{"formula": "chalcopyrite AgGaS2", "sg": "I-42d, No. 122", "case": "ruthenium replacing gallium (Ru_Ga), 1 in every 10 substituted", "xc": "PBEsol", "M_tot per cell [μ_B]": 1, "max. atomic spin moment m_s [μ_B]": 0.477}